DFT results

## MgAu4Zn2Sn (space group R-3m)
DFT-r2SCAN results
Au 5d electron count per atom (filled states): 9.8
barycentre of the filled part of the Au 5d band referenced to the Fermi energy: -5.02 eV
Zn 3d electron count per atom (filled states): 10
barycentre of the filled part of the Zn 3d band referenced to the Fermi energy: -7.83 eV
Sn 5s electron count per atom (filled states): 1.8
barycentre of the filled part of the Sn 5s band referenced to the Fermi energy: -7.11 eV